DFT (PBEsol) predicts that the band of the antisymmetric N-H stretch of weakly hydrogen-bonded NH2 bonded to Si (one mode per cell) at the reacting site after the step N-H* + HfCl4 → N-HfCl3* + HCl on β-Si3N4(10-10) with 4.5 NH2/nm² and 4.5 NH/nm² (simulation cell of 1.3 nm²) (remark: such values missed their lab check in r2SCAN+rVV10; the product may have lower forms) has an ω_harm of 3397 cm-1.